Compound  System  Method  Remark  Segregation energy from a substitutional site in bulk Cu (negative if bound) (most stable site) [eV]
Ta at the Σ13 (320) symmetric tilt grain boundary about [001] in fcc Cu  one solute atom per 0.69 nm²  DFT-r2SCAN  this method missed its lab check  -0.80